Simulation summary

| Crystal | Theory | Remark | log10 k_des (s⁻¹) at 200 °C | log10 k_des (s⁻¹) at 300 °C | log10 k_des (s⁻¹) at 400 °C |
|---|---|---|---|---|---|
| AlH2(N(CH3)2) on the Al-terminated NiAl(100) surface | detailed balance with unit sticking on rev-vdW-DF2 | this method missed its lab check on binding energies | -13.2 | -7.7 | -3.8 |
| CH3CH(CH3)NCHCH3(ads) on Ni2Al3(10-11) with Al termination | detailed balance with unit sticking on r²SCAN+rVV10//rev-vdW-DF2 | the same calculation in rev-vdW-DF2 missed its lab check on binding energies | -5.7 | -1.4 | 1.5 |
| Al(CH3)2Cl adsorbed on the Al/Ru termination of RuAl(110) | detailed balance with unit sticking on r²SCAN+rVV10//rev-vdW-DF2 | the same calculation in rev-vdW-DF2 missed its lab check on binding energies; some starts fell apart, so it may be short-lived; the slab's lower magnetic state isn't used | -5.3 | -1.3 | 1.5 |
| cyclo[CH2CH2CH2CH2CH2CH2](ads) on Pt(111) | detailed balance with unit sticking on rev-vdW-DF2 | this method missed its lab check on binding energies | 7.3 | 8.7 | 9.7 |